- gaseous AsF4⁺, singlet, cation of: arsenic tetrafluoride: ωB97X-D3(BJ) Hirshfeld atomic charge of As 1.04 e, partial charge per F atom (Hirshfeld) -0.01 e
- gaseous As(CF3)2⁻, singlet, anion of: bis(trifluoromethyl)arsenic: ωB97X-D3(BJ) Hirshfeld atomic charge of As -0.35 e, Hirshfeld charge on each trifluoromethyl ligand -0.32 e
- gaseous AsH(NH2)⁻, singlet, anion of: amidohydridoarsenic: ωB97X-D3(BJ) Hirshfeld atomic charge of As -0.59 e, partial charge (Hirshfeld) of the lone H on central As -0.13 e, Hirshfeld charge of the amido ligand -0.28 e
- gaseous AsH(NMe2)⁺, singlet, cation of: (dimethylamido)hydridoarsenic: ωB97X-D3(BJ) Hirshfeld atomic charge of As 0.58 e, partial charge (Hirshfeld) of the lone H on central As 0.04 e, Hirshfeld charge of the dimethylamido group 0.38 e
- gaseous AsFCl⁺, singlet, cation of: chlorofluoroarsenic: ωB97X-D3(BJ) Hirshfeld atomic charge of As 0.89 e, Hirshfeld atomic charge of F -0.07 e, Hirshfeld atomic charge of Cl 0.18 e
- gaseous AsH(vinyl), name: hydrido(vinyl)arsenic: ωB97X-D3(BJ) Hirshfeld atomic charge of As 0.10 e, partial charge (Hirshfeld) of the lone H on central As -0.03 e, Hirshfeld charge of the vinyl ligand -0.07 e, spin population (Hirshfeld) of the arsenic atom 0.79, unpaired spin population on the terminal H of the central As from Hirshfeld analysis 0.02, sum of Hirshfeld atomic spin populations over the vinyl ligand 0.18
- gaseous AsOCl⁺, doublet, cation of: chlorooxoarsenic: ωB97X-D3(BJ) Hirshfeld atomic charge of As 0.83 e, Hirshfeld atomic charge of O 0.00 e, Hirshfeld atomic charge of Cl 0.17 e, spin population (Hirshfeld) of the arsenic atom 0.02, spin population (Hirshfeld) of the oxygen atom 0.88, spin population (Hirshfeld) of the chlorine atom 0.10
- gaseous AsH2(tBu)⁺, doublet, cation of: (tert-butyl)arsine: ωB97X-D3(BJ) Hirshfeld atomic charge of As 0.51 e, Hirshfeld charge on each terminal H atom bonded to the central As 0.07 e, sum of Hirshfeld atomic charges over the CMe₃ group 0.35 e, spin population (Hirshfeld) of the arsenic atom 0.75, Hirshfeld spin population ρ_spin of each single-atom H substituent on the central As 0.03, Hirshfeld spin population on the tert-butyl ligand 0.18